Crystal  Space group  System  Method  Remark  Result
zinc oxide (ZnO)  -  Mo in an interstitial position  r2SCAN meta-GGA  this charge state isn't settled  distance between Mo and its nearest neighbor O in the +3 charge state 2.07 Å; distance between Mo and its nearest neighbor O in the +2 charge state 1.91 Å
ferroelectric LiNbO3  R3c  interstitial Mo  HSE06 hybrid DFT  -  distance between Mo and its nearest neighbor O in the +2 charge state 2.06 Å; distance between Mo and its nearest neighbor O in the 0 charge state 2.10 Å
lead zirconium titanium oxide (Pb₂ZrTiO₆)  R3m  Mo-for-Ti substitution  r2SCAN meta-GGA  -  distance between Mo and its nearest neighbor O in the -1 charge state 2.07 Å; displacement of Mo from the lattice site in charge state -1 0.10 Å
fluorite CeO₂  -  Mo-for-Ce substitution  DD-RSH-CAM  this charge state isn't settled  distance between Mo and its nearest neighbor O in the +3 charge state 1.77 Å; displacement of Mo from the lattice site in charge state +3 0.07 Å
α-Al₂O₃  R3̄c  Mo-for-Al substitution  DD-RSH-CAM  -  distance between Mo and its nearest neighbor O in the 0 charge state 2.03 Å; displacement of Mo from the lattice site in charge state 0 0.01 Å; distance between Mo and its nearest neighbor O in the -1 charge state 2.10 Å; displacement of Mo from the lattice site in charge state -1 0.08 Å; distance between Mo and its nearest neighbor O in the -2 charge state 2.11 Å; displacement of Mo from the lattice site in charge state -2 0.05 Å
B-Ta₂O₅  -  Mo-for-Ta substitution  HSE06 hybrid DFT  -  distance between Mo and its nearest neighbor O in the -2 charge state 1.99 Å; displacement of Mo from the lattice site in charge state -2 0.12 Å; distance between Mo and its nearest neighbor O in the -3 charge state 2.01 Å; displacement of Mo from the lattice site in charge state -3 0.28 Å
Mo on W's site beside O on Se's site in free-standing monolayer 2H-WSe2  -  -  HSE06 hybrid DFT  such sites, shapes and spins missed their lab check  shortest Mo–O interatomic distance at charge -1 2.07 Å; Bader charge of the Mo atom in charge state -1 1.19 e; shortest O–W interatomic distance at charge -1 2.03 Å; Bader charge of the O atom in charge state -1 -1.14 e
B-Nb₂O₅  -  Mo in an interstitial position  HSE06 hybrid DFT  the guest may have taken a host atom's site  distance between Mo and its nearest neighbor O in the +5 charge state 1.78 Å
copper oxide (Cu₂O)  Pn3̄m  Mo-for-Cu substitution  r2SCAN meta-GGA  this charge state isn't settled  distance between Mo and its nearest neighbor O in the +2 charge state 1.99 Å; displacement of Mo from the lattice site in charge state +2 0.28 Å
rutile SnO₂  P4₂/mnm  Mo-for-Sn substitution  DD-RSH-CAM  -  distance between Mo and its nearest neighbor O in the +2 charge state 1.89 Å; displacement of Mo from the lattice site in charge state +2 0.00 Å; distance between Mo and its nearest neighbor O in the +1 charge state 1.94 Å; displacement of Mo from the lattice site in charge state +1 0.00 Å; distance between Mo and its nearest neighbor O in the 0 charge state 2.01 Å; displacement of Mo from the lattice site in charge state 0 0.00 Å
YAG (Y₃Al₅O₁₂)  -  Mo in an interstitial position  HSE06 hybrid DFT  -  distance between Mo and its nearest neighbor O in the +6 charge state 1.76 Å; distance between Mo and its nearest neighbor O in the +5 charge state 1.76 Å; distance between Mo and its nearest neighbor O in the +4 charge state 1.88 Å; distance between Mo and its nearest neighbor O in the +3 charge state 2.00 Å; distance between Mo and its nearest neighbor O in the +2 charge state 1.98 Å; distance between Mo and its nearest neighbor O in the +1 charge state 2.08 Å
α-quartz GeO₂  P3₁21  Mo in an interstitial position  DD-RSH-CAM  -  distance between Mo and its nearest neighbor O in the +6 charge state 1.70 Å; distance between Mo and its nearest neighbor O in the +5 charge state 1.77 Å; distance between Mo and its nearest neighbor O in the +4 charge state 1.82 Å; distance between Mo and its nearest neighbor O in the +3 charge state 1.73 Å; distance between Mo and its nearest neighbor O in the +1 charge state 1.64 Å; distance between Mo and its nearest neighbor O in the 0 charge state 1.93 Å
hafnon (HfSiO₄)  -  Mo-for-Si substitution  HSE06 hybrid DFT  -  distance between Mo and its nearest neighbor O in the +2 charge state 1.73 Å; displacement of Mo from the lattice site in charge state +2 0.00 Å; distance between Mo and its nearest neighbor O in the +1 charge state 1.78 Å; displacement of Mo from the lattice site in charge state +1 0.00 Å; distance between Mo and its nearest neighbor O in the 0 charge state 1.84 Å; displacement of Mo from the lattice site in charge state 0 0.00 Å
tetragonal BaTiO₃  -  Mo-for-Ti substitution  DD-RSH-CAM  the perfect host is probably unstable at 0 K  distance between Mo and its nearest neighbor O in the +2 charge state 1.78 Å; displacement of Mo from the lattice site in charge state +2 0.05 Å; distance between Mo and its nearest neighbor O in the +1 charge state 1.85 Å; displacement of Mo from the lattice site in charge state +1 0.07 Å; distance between Mo and its nearest neighbor O in the -1 charge state 2.09 Å; displacement of Mo from the lattice site in charge state -1 0.12 Å
ferroelectric orthorhombic ZrO₂  -  Mo in an interstitial position  r2SCAN meta-GGA  this charge state isn't settled  distance between Mo and its nearest neighbor O in the +6 charge state 1.84 Å; distance between Mo and its nearest neighbor O in the +5 charge state 1.85 Å; distance between Mo and its nearest neighbor O in the +4 charge state 1.93 Å; distance between Mo and its nearest neighbor O in the +3 charge state 2.01 Å; distance between Mo and its nearest neighbor O in the +2 charge state 2.04 Å; distance between Mo and its nearest neighbor O in the +1 charge state 2.08 Å
tetragonal SnO  -  Mo in an interstitial position  r2SCAN+rVV10  -  distance between Mo and its nearest neighbor O in the 0 charge state 2.05 Å